## Mg-doped rock-salt CaO (4 Mg replacing Ca in 16 formula units), disorder modeled by one quasirandom supercell at zero stress
DFT (LDA) results
remark: not checked against measurements
total energy minus that of 0.75 rock-salt CaO + 0.25 rock-salt MgO: 138.1 meV per formula unit